* tetragonal ordered Hg₀.₆Zn₀.₄Te (I4̄m2, #119): DFT-LDA (remark: doubtful: it includes the strain energy of another functional's geometry) ΔE_f -0.21 eV atom⁻¹
* rhombohedral MgGe₂Zn₂O₅ (R3m, #160): SevenNet-l3i5 (machine-learned potential) ΔE_f -1.33 eV atom⁻¹
* orthorhombic Hf₆Mn₃Ni₂Ir (Immm, #71): MACE-MPA-0 (machine-learned potential) ΔE_f -0.42 eV atom⁻¹
* orthorhombic nickel diphosphide (Pnnm, #58): SCAN (remark: doubtful: it includes the strain energy of another functional's geometry) ΔE_f -0.44 eV atom⁻¹; vs measured: NiP2 (C2/c): formation enthalpy -40 kcal/mol (298 K)
* orthorhombic ZnHfO₃ (Pnma, #62): r2SCAN meta-GGA ΔE_f -2.81 eV atom⁻¹
* orthorhombic ordered MgZn₀.₅Cd₀.₅TiO₄ (Imm2, #44): r²SCAN+D3(BJ)-ATM ΔE_f -2.73 eV atom⁻¹
* tetragonal NbTiPd₂Cu₂Al₂ (P4̄m2, #115): SCAN ΔE_f -0.55 eV atom⁻¹
* orthorhombic ordered In₀.₇₅Al₀.₂₅As₀.₅P₀.₅ (Cmm2, #35): PBEsol+D3(BJ) ΔE_f -0.20 eV atom⁻¹
* orthorhombic LuScO₂BrCl (Pmm2, #25): r²SCAN+D3(BJ) ΔE_f -3.26 eV atom⁻¹
* rhombohedral BeHgCd₂S₄ (R3m, #160): HSE06 hybrid DFT ΔE_f -0.64 eV atom⁻¹
* CuNbAl2 (P4/mmm): DFT (PBEsol) ΔE_f -0.35 eV atom⁻¹
* monoclinic ordered MoS₀.₂₅Se₁.₂₅Te₀.₅ (Pm, #6): rVV10 ΔE_f -0.51 eV atom⁻¹